First-principles data

Crystal	Symmetry	Case	Method	Result
Ga5Al3Sb8	Pm	-	DD-r2SCANH	calculated widest gap near the Fermi level 0.911 eV; calculated gap between filled and empty levels 0.911 eV
CuC2NH2Br	P-1	two-dimensional crystal, 1 layer	HSE06+D3	calculated band gap 1.90 eV